DFT results

Calculations on B on N's site in BN (space group F-43m) (charge 0, spin 1, about Cs symmetry, nucleus: B with 3 N at 1.55 to 1.58 Å and 1 B at 1.59 Å, 1.59 Å from the atom with the most spin) with HSE06 (remark: the ground state is unsure; in a test radical the isotropic part was over 25% off the all-electron value) yield a smallest-magnitude ¹¹B A-tensor principal component of -1.35 MHz, a ¹¹B principal hyperfine component A_2 (intermediate in magnitude) of -8.37 MHz, a ¹¹B hyperfine tensor eigenvalue of largest magnitude of -8.43 MHz and a core-polarization contribution to the ¹¹B isotropic hyperfine coupling constant of 0.13 MHz.